Formula	Space group	Theory	Density of states within about 0.2 eV of the Fermi level [states/eV per atom]	Mean Fermi velocity [10⁵ m/s]
SnSSe	R3m	GGA-PBE	0.322	5.577